Q: What does r²SCAN give for a (110) slab of Gd2AgZn (space group #123) (5.1 Å film)?
A: The γ_surf is 1.01 J/m2.

Q: What does PET-OMAD-S+D3(BJ) (machine-learned potential) give for a (010) slab of YWN3 (space group #26) (5.9 Å film)?
A: The γ_surf is 1.54 J/m2.

Task: estimate the r²SCAN result for a (100) slab of Au3Ag8 (space group #12) (13.1 Å film).
Answer: γ_surf 1.10 J/m2

Task: estimate the HISS result for a (100) slab of Mg2ZrRh (space group #139) (6.4 Å film) (remark: doubtful: it includes the strain energy of another functional's geometry).
Answer: γ_surf 1.38 J/m2

Q: What does BEEF-vdW give for a (100) slab of PtIn5 (space group #11) (8.3 Å film) (remark: doubtful: it includes the strain energy of another functional's geometry)?
A: The γ_surf is 0.45 J/m2.

Q: What does PBEsol give for a (110) slab of YSO (space group #64) (10.2 Å film)?
A: The γ_surf is 1.18 J/m2.

Task: estimate the r²SCAN result for the (11-20) surface of ScAu2AgGa2 (space group P-3m1) (6.7 Å film).
Answer: γ_surf 1.15 J/m2

Q: What does PBEsol+D3(BJ) give for a (100) slab of B2NP (space group #115) (4.3 Å film) (remark: doubtful: it includes the strain energy of another functional's geometry)?
A: The γ_surf is 2.39 J/m2.